Simulation summary

We ran PET-OMAD, harmonic, on a structure that the potential relaxed and DFT didn't on tetragonal BiOCl (P4/nmm, tetragonal) (remark: without LO-TO splitting) and found that its highest zone-center phonon frequency is 467 cm⁻¹.